According to r2SCAN, the (001) surface of SrCaSn (Pnma) has a surface energy of 0.67 J/m2.
According to anisotropic Eliashberg theory in PBEsol, antiperovskite La3InO (Pm-3m) has a superconducting temperature by anisotropic Eliashberg theory of 0.0 K. Experiment gives it a superconducting temperature of 10 K (perovskite).